Calculated properties

- clean Ru(0001) surface, reaction [C3H8N]* + HfCp(NMe2)3 → NMe2* + [C3H8N]Hf(C5H5)(NMe2)2* (HfCp(NMe2)3 = (cyclopentadienyl)tris(dimethylamido)hafnium) at a full inhibitor layer of trimethylamine (bound by NMe3 → C3H8N* + ½ H2; 3.2 per nm²), less one molecule per cell,, 1.57 nm² cell, gas at 10 Pa: transition-state theory on r²SCAN+rVV10 (remark: not checked against measurements; a product has no bond to the surface, and might desorb; an unconfirmed saddle; the product can fall back, so it assumes a further step that takes 1 s; with estimated vibrations) log10 of the net rate per site in s⁻¹, ignoring competing reactions (150 °C) -17.2, log10 of the net rate per site in s⁻¹, ignoring competing reactions (250 °C) -17.9, log10 of the net rate per site in s⁻¹, ignoring competing reactions (350 °C) -18.2
- amorphous Si3N4 with surface densities of 4.3 NH2 and 4.3 NH per nm², reaction [C8H17O3P]H* + RuO4 → [C8H17O3P]ORuO2(OH)* at a full inhibitor layer of octylphosphonic acid (bound by OctPO3H2 + NH2* → PC8H18O3* + NH3; 4.3 per nm²), less one molecule per cell,, 1.16 nm² cell, gas at 10 Pa: transition-state theory on HSE06-D3(BJ)//r²SCAN+rVV10 (remark: not checked against measurements; an unconfirmed saddle; its edge-sharing tetrahedra may be unusually reactive; its electronic state is in doubt; one patch of a glass that a learned potential made; the reference layer relaxed to a lower form; the slab has a lower form; with estimated vibrations) log10 of the net rate per site in s⁻¹, ignoring competing reactions (150 °C) -6.5, log10 of the net rate per site in s⁻¹, ignoring competing reactions (250 °C) -5.2, log10 of the net rate per site in s⁻¹, ignoring competing reactions (350 °C) -4.2